Computed values

We ran r2SCAN+D4 on ordered Hg0.4Mg0.6S (space group R3m) and found that its me* is 0.18 m0.
We ran DFT-LDA on ZrTaSi2Te2 (space group Imma) and found that its computed band gap is 0.0 eV.
When Al2V (space group P6/mmm) is calculated with rSCAN, the V/N is 14 Å³ per atom.
We ran PBEsol+D3 on B4BiP2Sb (space group P-4m2) (remark: without LO-TO splitting) and found that its highest Γ-point phonon frequency is 716 cm⁻¹.